{"compound": "bixbyite In2O3", "space_group": "Ia-3", "system": "interstitial H", "method": "derived from the study of a defect (r2SCAN, against HSE06's band edges), and from the study of self-trapping (r2SCAN, with the carrier's self-interaction removed)", "cost of replacing a hole by a proton [eV]": -1.46}
{"compound": "Al28BC21", "space_group": "R3, no. 146", "method": "r2SCAN meta-GGA", "volume [Å³/atom]": 11}
{"compound": "Fe2TiO5", "space_group": "C2/c", "system": "(10-1) surface", "method": "r2SCAN meta-GGA", "ionization energy [eV]": 6.6}
{"compound": "Mg4ZnSe5", "space_group": "R3m, no. 160", "method": "the study of doping limits (r2SCAN, against HSE06's band edges)", "n-type doping limit below the conduction-band bottom [eV]": -0.217}
{"compound": "BaPd(SeO3)2", "space_group": "C2/c, no. 15", "method": "HSE06 hybrid DFT", "energy of formation [eV/atom]": -1.3}
{"compound": "Pr2SiN3", "space_group": "Cmce, no. 64", "system": "(021) surface", "method": "r2SCAN meta-GGA", "work function [eV]": 2.4}
{"compound": "rhombohedral double perovskite Ba2BiTaO6", "method": "r2SCAN+rVV10", "density [g/cm³]": 8.09, "energy above competing phases [meV/atom]": 6, "cohesive energy [eV/atom]": 6.08}
{"compound": "Ba2HgO2Cl2", "space_group": "C2/m, no. 12", "system": "(001) surface", "method": "r2SCAN+rVV10", "semilocal electron affinity [eV]": 1.79, "semilocal ionisation energy [eV]": 5.72}